Calculated properties

- silicon strontium aluminum oxide glass (Si0.52Sr0.35Al0.13O1.585): r²SCAN (remark: a learned potential made the glass) DC dielectric constant 8.16
- germanium tantalum titanium oxide glass (Ge0.7Ta0.15Ti0.15O2.075): r²SCAN (remark: a learned potential made the glass) DC dielectric constant 8.35
- aluminum hafnium oxide glass (Al0.91Hf0.09O1.545): r²SCAN (remark: a learned potential made the glass) DC dielectric constant 9.67
- AlBZrON glass (29.6 at.% Al, 10.6 at.% B, 2.1 at.% Zr, 44.5 at.% O and 13.3 at.% N): r²SCAN (remark: a learned potential made the glass) DC dielectric constant 8.41
- SiBMgON glass (26.9 at.% Si, 6.1 at.% B, 5.4 at.% Mg, 48 at.% O and 13.6 at.% N): r²SCAN (remark: a learned potential made the glass) DC dielectric constant 5.53
- silicon magnesium oxide glass (Si0.7Mg0.3O1.7): r²SCAN (remark: a learned potential made the glass) DC dielectric constant 5.63
- SiYCaON glass (32 at.% Si, 6.6 at.% Y, 2.5 at.% Ca, 24.2 at.% O and 34.8 at.% N): r²SCAN (remark: a learned potential made the glass) DC dielectric constant 9.84
- Se-Te-Ge-As glass (28 at.% Te, 21 at.% Ge and 9 at.% As, balance Se): r²SCAN (remark: a learned potential made the glass) DC dielectric constant 12.0
- aluminum hafnium titanium oxide glass (Al0.61Hf0.33Ti0.06O1.695): r²SCAN (remark: a learned potential made the glass) DC dielectric constant 12.8
- titanium lanthanum germanium oxide glass (Ti0.51La0.29Ge0.2O1.855): r²SCAN (remark: a learned potential made the glass) DC dielectric constant 20.6
- hafnium yttrium oxide glass (Hf0.85Y0.15O1.925): r²SCAN (remark: a learned potential made the glass) DC dielectric constant 19.2
- hafnium titanium silicon yttrium oxide glass (Hf0.58Ti0.21Si0.11Y0.1O1.95): r²SCAN (remark: a learned potential made the glass) DC dielectric constant 18.4
- tantalum hafnium aluminum oxide glass (Ta0.37Hf0.35Al0.28O2.045): r²SCAN (remark: a learned potential made the glass) DC dielectric constant 15.8
- amorphous Hf oxynitride with 44% N: r²SCAN (remark: a learned potential made the glass) DC dielectric constant 24.4
- amorphous La69Si31 oxynitride with 15% N: r²SCAN (remark: a learned potential made the glass) DC dielectric constant 21.1
- hafnium strontium silicon oxide glass (Hf0.83Sr0.09Si0.08O1.91): r²SCAN (remark: a learned potential made the glass) DC dielectric constant 17.5